Simulation summary

crystal & space group & theory & heat of formation [eV/atom] & experiment \\
\hline
CaO$_6$PbTi$_2$ & No. 99 & PBE & -2.73 & - \\
O$_2$Ti & No. 87 & PBEsol & -3.12 & O2Ti (phase not stated): formation enthalpy = -944 kJ/mol, or -3.261 eV/atom (298 K) \\